La₂Cs₂SSe₃ (space group P3m1) (-0.75% isotropic strain within the (0001) plane) was studied in GGA-PBEsol, where its static dielectric constant ε_0 equals 12.6.
CrB-type NbB (space group Cmcm) was studied in HSE, where its heat of formation equals -0.93 eV/atom.
Within SevenNet-0 (machine-learned potential), lanthanum indate (LaInO₃) (space group P6₃/mmc) is found to have a heat of formation of -2.57 eV/atom.
AuBa₂N (space group R3̄m) was studied in WC, where its heat of formation equals -0.71 eV/atom.
Mn₂La₂O₃Te₂ (space group I4/mmm) ((100) in-plane biaxial strain of -2.4%, no out-of-plane cell relaxation) was studied in HSE, where its theoretical lowest direct bandgap equals 2.239 eV, its max. atomic spin moment m_s equals 4.206 μB, its energy difference ΔE with respect to the unstrained lattice equals 12.89 meV per atom and its direction-averaged in-plane stress σ_ip (positive for tension) equals -4.521 GPa.
MoCs₂F₅ (space group P4/mmm) (+1.5% isotropic strain within the (001) plane) was studied in PBEsol+DMFT (remark: not the ground state), where its theoretical bandgap equals 3.17 eV.
InAu₂ (space group Fd3̄m) was studied in r²SCAN, where its heat of formation equals -0.05 eV/atom.
Within GGA-PBEsol, Pb4ZnCuO6 (space group C2/m) is found to have an average volume per atom of 15.1 Å³ per atom.
AlCu₂CaS₄ (space group I4̄2m) (same cell size and shape as CaAg₂AlS₄) was studied in GGA-PBEsol, where its theoretical bandgap equals 0.00 eV.
Within HISS, InMg₃Ba₂ (space group R3̄m) is found to have an average volume per atom of 33.1 Å³ per atom.
Within HSE, SnCaS₂ (space group P4/mmm) (-3% isotropic strain within the (001) plane) is found to have a theoretical bandgap of 0.00 eV.
Within HSE06+D3, NOClF₄ (space group I4cm) (at p = 3 GPa) (remark: doubtful: two programs disagree under rVV10) is found to have a cell length c of 10.12 Å.
AuLuBa₂O₆ (space group Fm3̄m) was studied in HSE, where its theoretical bandgap equals 3.08 eV.
Within GGA-PBEsol, InPdPtZr (space group F4̄3m) is found to have an average volume per atom of 17.6 Å³ per atom.
Cs2Rb2NaLi3S4 (space group Fmm2) was studied in r²SCAN, where its lowest q = 0 optical phonon frequency ν_opt (minus sign if imaginary) equals 59.17 1/cm, its average ε_∞ equals 3.603 and its isotropically averaged refractive index n(λ → ∞) equals 1.898.
Pt₂Zr₃HfN₂ (space group P3m1) was studied in mBEEF, where its average volume per atom equals 15.4 Å³ per atom.
Pt₃NiCo₂Fe₂ (space group Fmmm) was studied in MVS, where its average DOS within approximately ±0.4 eV of the Fermi level equals 0.655 states/eV per atom, its degree of spin polarisation around E_F equals -62.39 % and its max. atomic spin moment m_s equals 3.222 μB.
Ga₂SrSe₂Te₂ (space group Cccm) was studied in HSE, where its bulk modulus K equals 28 GPa.
Ta₃LiO₈ (space group Cm) was studied in r²SCAN, where its heat of formation equals -2.96 eV/atom.
Within mBEEF, SnGe (space group P6₃mc) (ε_[0001] = -1%, uniaxial) is found to have an average DOS within approximately ±0.2 eV of the Fermi level of 0.032 states/eV per atom.
ScHf4Cu (space group P4/mmm) was studied in GGA-PBEsol (remark: without LO-TO splitting), where its top zone-centre optical mode equals 150 1/cm.
Within r²SCAN, CuBC4N4 (space group P-43m) is found to have a lowest q = 0 optical phonon frequency ν_opt (minus sign if imaginary) of 82.48 1/cm, an average ε_∞ of 3.121, an isotropically averaged refractive index n(λ → ∞) of 1.766 and a birefringence n_∥ − n_⊥ relative to the optic axis of 0.000.
SnCdAg₂Se₂Te₂ (space group Fmm2) was studied in PBEsol+D3(BJ) (remark: doubtful: it includes the strain energy of another functional's geometry), where its heat of formation equals -0.10 eV/atom.
Within B3LYP, Sr2Sc3InO8 (space group Cm) (+2.25% biaxial strain in the (100) plane) (remark: without LO-TO splitting) is found to have a top zone-centre optical mode of 618 1/cm.